formula  symmetry  system  theory  remark  result  measured
CdSiCS  P3m1, No. 156  uniaxial strain ε = -1.5% along [0001]  PW91  -  harmonic mean of the directional hole effective masses 0.511 m0  -
scheelite-type ThGeO4  -  -  r2SCAN+D3(BJ)  doubtful  harmonic mean of the directional hole effective masses 1.661 m0  -
Al3YN4  Pm-3m, No. 221  -  DFT (PBE)  -  harmonic mean of the directional hole effective masses 0.407 m0  -
AlInS3  R-3, No. 148  -  WC  -  harmonic mean of the directional hole effective masses 0.677 m0  -
Ga3AlAs4  Pm  -  DFT (PBE)  -  harmonic mean of the directional hole effective masses 0.095 m0  -
Mg4GeSiO8  P3m1, No. 156  -  DFT (PBEsol)  -  harmonic mean of the directional hole effective masses 3.558 m0  -
SnO  Pmn2_1, No. 31  (010)-plane biaxial strain: -3%, cell clamped out of plane  rVV10  -  harmonic mean of the directional hole effective masses 0.962 m0; E(ε) − E(0) 9.988 meV/atom; mean in-plane stress (negative in compression) -2.713 GPa  -
Cs2TeCl3I3  R3m  -  revPBE  -  harmonic mean of the directional hole effective masses 1.591 m0  -
cubic BAs  -  -  DFT (r2SCAN)  -  harmonic mean of the directional hole effective masses 0.217 m0  -
Hf2PbCaO6  Amm2, No. 38  -  DFT (PBE)  -  harmonic mean of the directional hole effective masses 0.589 m0  -
ordered Bi2S1.5Te1.5  R3m, No. 160  under uniaxial strain of +2% in the [1-100] direction, other dimensions fixed  PBE+D3(BJ)  -  harmonic mean of the directional hole effective masses 0.504 m0; E(ε) − E(0) 2.942 meV/atom; longitudinal stress in uniaxial tension (+) or compression (−) 1.625 GPa  -
AlGa2P3  Cm, No. 8  -  DFT (PBEsol)  -  harmonic mean of the directional hole effective masses 0.303 m0  -
MgZnGe2O6  R3  -  DFT (PBEsol)  doubtful  harmonic mean of the directional hole effective masses 2.422 m0  -
TiO2  P3221  -  DFT (PBEsol)  doubtful  harmonic mean of the directional hole effective masses 1.679 m0  TiO2 (anatase, I41/amd): hole mass = 0.8 m_e
Zn3Cd4MgO8  Pm, No. 6  uniaxial strain ε = +2.4% along [001]  DFT (LDA)  -  harmonic mean of the directional hole effective masses 0.249 m0; E(ε) − E(0) 1.819 meV/atom; longitudinal stress in uniaxial tension (+) or compression (−) 1.883 GPa  -
HgZnSn2O6  R3  +1.2% biaxial strain in the (0001) plane  optB88-vdW  doubtful  harmonic mean of the directional hole effective masses 3.062 m0  -
O3-NaCoO2  R-3m  +1% uniaxial strain along [1-100]  TASK  doubtful: the result may have an error that comes from the set-up or the analysis  harmonic mean of the directional hole effective masses 4.464 m0  -
GeBiSbTe4  R-3m, No. 166  uniaxial strain ε = -1% along [1-100]  r2SCAN+rVV10  -  harmonic mean of the directional hole effective masses 0.083 m0  -
GeSc2S2Te2  I-4m2, No. 119  -  DFT (PBE)  -  harmonic mean of the directional hole effective masses 0.244 m0  -
Zn2Ga2InAlO8  Pm, No. 6  under uniaxial strain of -1.5% in the [100] direction, other dimensions fixed  DFT (PBEsol)  doubtful  harmonic mean of the directional hole effective masses 1.161 m0  -
InScSi2O7  C2, No. 5  under biaxial strain of -1% in the (010) plane  DFT (PBEsol)  -  harmonic mean of the directional hole effective masses 2.222 m0; E(ε) − E(0) 2.008 meV/atom; mean in-plane stress (negative in compression) -2.510 GPa  -
SrSbSe2Cl  -  sheet  DFT (PBEsol)  doubtful: the gap is so narrow that the bands may be inverted  harmonic mean of the directional hole effective masses 0.603 m0  -
Al6GaSb7  R3m, No. 160  -  DFT (PBEsol)  -  harmonic mean of the directional hole effective masses 0.123 m0  -
BaSrZrTiO6  Pmm2  +0.75% uniaxial strain along [001]  vdW-DF-C09  doubtful  harmonic mean of the directional hole effective masses 1.223 m0  -
B3P2As  I-4m2  -0.5% uniaxial strain along [100]  DFT (r2SCAN)  -  harmonic mean of the directional hole effective masses 0.250 m0; E(ε) − E(0) 0.388 meV/atom; longitudinal stress in uniaxial tension (+) or compression (−) -1.898 GPa  -
SnGe2C3  Imm2, No. 44  -  DFT (PBEsol)  -  harmonic mean of the directional hole effective masses 0.319 m0; VRH shear modulus G 124.2 GPa; VRH Young's modulus 298.0 GPa; ν (Hill average) 0.200; Vickers hardness HV from an empirical formula 18.75 GPa  -
NbBiLi2O6  R-3, No. 148  -  PBE+U  -  harmonic mean of the directional hole effective masses 2.293 m0  -
MgIn2HfO6  P-3m1  +1.5% uniaxial strain along [11-20]  DFT (PBEsol)  doubtful  harmonic mean of the directional hole effective masses 1.494 m0  -
Hf2Li6O7  C2/c, No. 15  -  DFT (PBE)  -  harmonic mean of the directional hole effective masses 1.232 m0  -
KPS3  C2/m, No. 12  -  DFT (PBE)  doubtful  harmonic mean of the directional hole effective masses 1.904 m0  -
rhombohedral KNbO3  R3m  -  DFT (LDA)  doubtful: the result may have an error that comes from the set-up or the analysis  harmonic mean of the directional hole effective masses 1.432 m0  -
BaAl2HfO6  R3  -  DFT (PBE)  -  harmonic mean of the directional hole effective masses 1.308 m0  -